{"formula": "InGa3Sb3As", "sg": "Pmm2", "case": "+1.5% uniaxial strain along [100], other dimensions held", "xc": "DFT (PBEsol)", "minimum optical phonon frequency ω_min at the Γ point (imaginary modes negative) [cm⁻¹]": 39.43}
{"formula": "ordered Cd0.5Mg0.5S", "sg": "Pmn2_1", "case": "uniaxially strained by -1.2% along [001]", "xc": "r2SCAN meta-GGA", "minimum optical phonon frequency ω_min at the Γ point (imaginary modes negative) [cm⁻¹]": 51.14, "mean electronic dielectric constant ε∞": 4.515, "static refractive index n(0) averaged over directions": 2.125}
{"formula": "Al2Ca2Se5", "sg": "P-3m1", "xc": "MACE-MPA-0+D3(BJ) (machine-learned potential)", "minimum optical phonon frequency ω_min at the Γ point (imaginary modes negative) [cm⁻¹]": 33.22}
{"formula": "RuTi2Zr2", "sg": "R-3m", "xc": "DFT (PBEsol)", "minimum optical phonon frequency ω_min at the Γ point (imaginary modes negative) [cm⁻¹]": 156.6}
{"formula": "Al5ScN6", "sg": "P3m1", "case": "(0001) in-plane biaxial strain of +3%", "xc": "r2SCAN meta-GGA", "minimum optical phonon frequency ω_min at the Γ point (imaginary modes negative) [cm⁻¹]": 103.5, "average lattice thermal conductivity at 300 K [W/(m·K)]": 80.09, "κ_lat ⊥ c at 300 K [W/(m·K)]": 100.9, "mean κ_lat of the monoisotopic crystal at T = 300 K [W/(m·K)]": 80.14}
{"formula": "AlInZnZr", "sg": "Pmmm", "xc": "PET-MAD-S 1.6 (machine-learned potential)", "minimum optical phonon frequency ω_min at the Γ point (imaginary modes negative) [cm⁻¹]": 118.7}
{"formula": "WMo3Se7Te", "sg": "P3m1", "case": "at 4.5 GPa", "xc": "r2SCAN+D3(BJ)", "minimum optical phonon frequency ω_min at the Γ point (imaginary modes negative) [cm⁻¹]": 24.75}
{"formula": "D03 AlCu3", "case": "uniaxially strained by +0.75% along [111]", "xc": "PET-OMat-S (machine-learned potential)", "minimum optical phonon frequency ω_min at the Γ point (imaginary modes negative) [cm⁻¹]": 149.3}